Calculated properties

Calculations on a complex of a substitutional Hf impurity at the Al site and the Al vacancy in sapphire (Al2O3) (charge -1, spin 1/2, about C1 symmetry, nucleus: O with 3 Al at 1.76 to 1.84 Å, 2.7 Å from the atom with the most spin) with r2SCAN on HSE06 geometries yield a ¹⁷O quadrupolar coupling constant C_Q of 3.71 MHz and a net unpaired spin inside the atomic Voronoi polyhedron of 0.031 electrons. With DFT-r2SCAN, we obtain for heavily doped AlP (F-43m) with 3.12% substitution of Al by Zn ([Zn] = 7.6×10²⁰ cm⁻³) (non-SOC calculation, ordered array of neutral impurities, host at its undoped r2SCAN lattice constants) (remark: not checked against measurements) a Fermi level position below the valence band maximum of the undoped host at the same hole concentration with a jellium background of 0.129 eV. Calculations on the reaction Al(CH3)2Cl* → Al(CH3)Cl* + CH3* on Al/Cu-terminated θ-CuAl2(101) with rev-vdW-DF2 (remark: this method missed its lab check) yield a transition-state energy relative to the adsorbed reactant of 0.44 eV and a saddle-point energy with respect to the gaseous reactant of -0.81 eV. Calculations on an O vacancy near the SiO2/Si0.75Ge0.25(110) interface, with Si0.75Ge0.25 strained to Si (z = 3.4 Å into a-SiO2 (z = 0 at interface 2), bonding neighbors: 2 Si) with DFT-HSE06 (remark: one site in one model; a metastable level; the carrier is trapped on other atoms nearby; its rebonding leaves an atom further out short of a bond; this method missed its lab check) yield a Franck–Condon (vertical) charge transition level, +1 → +2, above the Si0.75Ge0.25 valence band edge of 0.03 eV, a Franck-Condon shift in the final state of the +1 → +2 charge transition of 0.14 eV and an offset ΔQ of the potential energy minima in the configuration coordinate diagram, +2/+1 of 2.7 amu^½ Å. Calculations on polar orthorhombic (Pca21) ZrO2 with Sr on 6.25% of the cation sites and Ta on 12.5% of the cation sites (at zero stress, single quasirandom Zr26Ta4Sr2O64 supercell without domain walls, tensor axes: 1 long axis, 3 along P (P = 0 in fluorite)) with r2SCAN+rVV10 (remark: not checked against measurements) yield an elastic stiffness coefficient c44 (Voigt notation) of 78 GPa, an elastic stiffness coefficient c55 (Voigt notation) of 72 GPa and an elastic stiffness coefficient c66 (Voigt notation) of 105 GPa. Calculations on the reaction Si-O + CH3OH → Si-OCH3 + H-O of one molecule with one Si-O bond in hydrogen-free a-SiOC containing 9 at.% carbon (Si42C10O64 cell) (single 1.67 Å bond picked for low TS energy, attacked Si 4-fold coordinated by O, leaving O 2-fold coordinated by Si, bond angle at that O 133°) with PBE0-D3(BJ) on r2SCAN+rVV10 geometries (remark: barely checked against measurements; the glass is a bond-switching model; probably about 0.2 eV too low, to judge by coupled cluster on molecules) yield a transition-state energy relative to the gas-phase molecule and pristine glass of -0.41 eV. With r2SCAN ΔSCF, we obtain for an In atom (with a share of the trapped electrons; neighbours O at 2.12, 2.12, 2.13 and 2.16 Å; nearest metal Ga at 3.07 Å; 2.04 Å from the defect) at an O vacancy (charge 0; the missing O was bonded to 2 In and 2 Ga; nearest metals Ga at 1.6 Å, In at 2.0 Å, In at 2.2 Å, Ga at 2.2 Å and Zn at 3.5 Å) in amorphous InGaZnO_x (In/Ga/Zn molar ratio 2/3/1) (remark: not checked against measurements; a learned potential made the glass) an In 3d binding energy relative to the average for indium in the defect-free film of -0.21 eV. Calculations on vacancy-mediated migration of Ca in TiSi2 in Cmcm, orthorhombic (Si-site substitution plus Si vacancy, a < c < b cell convention) with PBEsol on r2SCAN geometries (remark: the same calculation in r2SCAN missed its lab check) yield an activation energy of diffusion at a fixed vacancy concentration of 0.41 eV. With RPBE on r2SCAN geometries, we obtain for the recoil ejection of Hf from the surface of S-substituted reconstructed clean monoclinic HfO2(001), with 2.8 S per nm² on O sites (0 K, 1.06 nm² cell, Hf kicked outward along the normal, 4 Hf-O and 2 Hf-S bonds to the surface, 1.16 Å below the topmost atom) (remark: not checked against measurements) an energy required to fully detach neutral Hf without re-optimisation of any atomic positions of 19.86 eV. With transition-state theory on HSE06-D3(BJ)//r2SCAN+rVV10 with a ωB97M-V cluster correction, we obtain for the etch step (*Si)(*SiH)2Si(OCH3) + HCl(g) → (*Si)(*SiH)SiCl(OCH3) + *SiH2 (HCl breaking the Si-Si chain bond) on slab of Si(110) whose top-layer atoms are each capped with one H (lateral cell size: 1.25 nm²) (remark: r2SCAN+rVV10 missed its lab check on barriers) a log10(r/s⁻¹) for barrier crossing per vacant site from the gas at 1 Torr and 25 °C of -22.9, a log10(r/s⁻¹) for barrier crossing per vacant site from the gas at 1 Torr and 250 °C of -11.8, a log10(r/s⁻¹) for barrier crossing per vacant site from the gas at 1 Torr and 600 °C of -5.7, a log₁₀ of the surface reaction rate constant k (s⁻¹) from the adsorbed state at 25 °C of -15.9 and a log₁₀ of the surface reaction rate constant k (s⁻¹) from the adsorbed state at 250 °C of -3.7. Calculations on SiH(CH3)3 adsorbate on Ru(0001) with a preadsorbed Me-amd density of 3.1 nm⁻² (1.59 nm² cell, Me-amd: N,N'-dimethylacetamidinate) with rev-vdW-DF2 (remark: this method missed its lab check on clean surfaces; it may split as it lands; the clean surface's cell may differ in width) yield an adsorption energy relative to that on the clean surface (positive = destabilized) of 0.03 eV. With B3LYP-D4/C-PCM, we obtain for the second transition state in the aqueous cleavage of the Si-O bond of SiF-O at a corner of the cube Si8O12, whose other corners bear H (a cluster model of SiO2) by HF with H3O⁺ (3 further explicit waters, etchant at 1 mol/L, its parts already together, associative path; at this point: Si-O breaks and H transfer) a Si(central)–O(leaving) bond length of 1.886 Å and an unsigned wavenumber of the imaginary mode of 525 cm^-1. Calculations on polar orthorhombic (Pca21) ZrO2 with Y on 3.12% of the cation sites and V on 3.12% of the cation sites (stress-free, single Zr30YVO64 special quasirandom structure, collective polarization reversal through the nonpolar tetragonal intermediate) with DFT-PBEsol (remark: the same calculation in r2SCAN+rVV10 missed its lab check; real films switch at far lower fields) yield an E_c,int from the path's maximum slope, forward direction of 8.4 MV/cm and a backward-switching intrinsic E_c, from the steepest gradient of the energy–polarization path of 8.2 MV/cm. Calculations on a substitutional W impurity at the Ga site in ZnGaInO4 in P2/m, monoclinic (Ga and Zn ordered in rows, charge +1, spin 1, about Cs symmetry, nucleus: W with 5 O at 1.88 to 2.14 Å, part of the defect and with the most spin) with PBEsol on HSE06 geometries (remark: transition-metal guests' couplings missed their lab check; the orbital term is left out, and may be large; the isotropic part lacks core polarization) yield a ¹⁸³W anisotropic HFCC (A∥ − A_iso)/2 of 12.7 MHz. With DFT-r2SCAN, we obtain for hydrogen interstitial (H_i) in amorphous In-Ge oxide with In:Ge = 5:1 (total charge -1, hydroxyl O with neighbours Ge (1.80 Å) and In (2.33 Å), 2.28 Å between H and the next O) (remark: a learned potential made the glass; this method's wavenumbers just missed their lab check) a harmonic O-H stretching frequency of 3651 cm^-1, an O–H bond length of 0.972 Å and a QTAIM charge of H of 0.64 e. Calculations on Mo on Ga's site in Ga3AlP4 in P-43m (an ordered alloy) with DFT-r2SCAN yield a shortest Mo–P separation, defect charge +1 of 2.39 Å, a Δr(Mo) from the lattice site, q = +1 of 0.01 Å, a shortest Mo–P separation, defect charge 0 of 2.37 Å, a Δr(Mo) from the lattice site, q = 0 of 0.01 Å, a shortest Mo–P separation, defect charge -1 of 2.35 Å and a Δr(Mo) from the lattice site, q = -1 of 0.01 Å.